- Sr-Sn compound SrSn₂ (I4₁/amd): vdW-DF2 volume 36.8 Å3/atom
- Cd₂PbSe₂S₂ (Fmm2): HSE06 calculated lowest direct band-gap energy E_dir 1.351 eV